compound & space group & method & magnetization M [Bohr magnetons per atom] \\
\hline
hexagonal Na$_{2}$Nb$_{3}$O$_{6}$ & No. 193 & SCAN & 0.00 \\